We ran SevenNet-0 (machine-learned potential) on wurtzite-derived MgGeN2 and found that its average volume per atom is 12.1 Å³ per atom.
When the (11-20) surface plane of hexagonal LiCl (lithium chloride) (P63mc, no. 186) (film thickness 13.7 Å) is calculated with r²SCAN (remark: doubtful: it includes the strain energy of another functional's geometry), the surface formation energy is 0.26 J/m2.
We ran SCAN on the neutral Mo vacancy (V_Mo) in trigonal ordered W0.5Mo0.5STe (P3m1, no. 156) (24-atom supercell) and found that its theoretical HOMO-LUMO energy gap ΔEHL is 0.000 eV.
When the neutral Nb vacancy (V_Nb) in hexagonal NbSe2 (niobium selenide) (P63/mmc, no. 194) (24-atom host supercell, Nb-rich regime) is calculated with PET-MAD-S 1.6 (machine-learned potential) (remark: doubtful: it includes the strain energy of another functional's geometry), the defect formation energy is 4.77 eV.
When Re on a lattice site (Re_Mo) in body-centered cubic Mo (12.5% Re substitution) is calculated with PW91, the electronic density of states near the Fermi level (within about 0.4 eV) is 0.761 states/eV per atom.
When monoclinic B3Al2As5 (C2, no. 5) is calculated with GGA-PBE, the a-axis lattice constant is 11.40 Å, the unit-cell edge length b is 5.210 Å, the length of lattice vector c is 8.101 Å and the angle β between the conventional lattice vectors a and c is 133.7 degrees.
When the neutral S vacancy (V_S) in tetragonal MnS (manganese sulfide) (I-4m2, no. 119) (+2% biaxial (001) strain, 32-atom supercell, Mn-rich conditions) is calculated with MACE-MPA-0 (machine-learned potential) (remark: doubtful: it relaxed to a cell whose proportions differ from the given one's by over 8%), the defect formation energy is 2.80 eV.
We ran GGA-PBEsol on the neutral La vacancy (V_La) in trigonal LaYO3 (lanthanum yttrium oxide) (P3m1, no. 156) (biaxial ε∥ = +2% on (0001), 30 atoms/cell) and found that its average outward displacement of the defect's nearest neighbors is 0.314 Å and its largest displacement magnitude among host-lattice atoms is 0.609 Å.
When monoclinic ordered Zr0.25Ti0.75N (C2/m, no. 12) is calculated with GGA-PBEsol, the average volume per atom is 10.0 Å³ per atom.
When the (11-20) surface plane of rhombohedral ordered InAs0.4Sb0.6 (R3m, no. 160) (film thickness 9.0 Å) is calculated with GGA-PBEsol, the theoretical band gap Eg is 0.76 eV. Measurements on bulk InAs0.4Sb0.6 (alloy, F-43m) find an optical gap of 0.1 eV (298 K, approximate composition of gap minimum; may be raised by Moss-Burstein shift, optical absorption).
When rhombohedral ordered Na0.5Li0.5NbO3 (R3, no. 146) is calculated with r²SCAN, the a-axis lattice constant is 5.337 Å and the length of lattice vector c is 13.88 Å.
When the neutral Te vacancy (V_Te) in trigonal MoReS3Te (P3m1, no. 156) (24-atom cell, μi = μi(pure element)) is calculated with SevenNet-0 (machine-learned potential) (remark: doubtful: it includes the strain energy of another functional's geometry), the defect formation energy is -1.07 eV.